Simulation summary

B2 FeCo (Pm-3m) | r2SCAN | shear modulus: 117 GPa | Young's modulus: 293 GPa
ZnSc6S4 (#12) | r2SCAN | formation energy: -1.5 eV per atom
Ge2Sb2Se5 (P-3m1), start: r²SCAN | GW (G₀W₀@r2SCAN) | computed band gap: 0.5 eV
germanium diselenide (GeSe2) (#164) | Meep, on r2SCAN | wire-grid extinction ratio at 365 nm: 26.2 dB | wire-grid transmittance at 365 nm: 67 %